Formula & System & Method & Remark & Harm. freq. [1/cm] \\
\hline
amorphous SiO$_2$ surface model (OH coverage = 4.1 nm⁻²) & band of the umbrella of CH3 bonded to N (one mode per cell) at the reacting site after the step (O)2Hf(NEtMe)2* + H2O → (O)2Hf(NEtMe)(OH)* + HNEtMe (earlier: Hf(NEtMe)4 binds at O-H and loses NEtMe as HNEtMe, then the grafted group loses NEtMe as HNEtMe to another O-H), 1.5 nm² surface cell & rev-vdW-DF2 & such values missed their lab check in r2SCAN+rVV10; one small patch, and a learned potential made the glass; the product may have lower forms & 1399 \\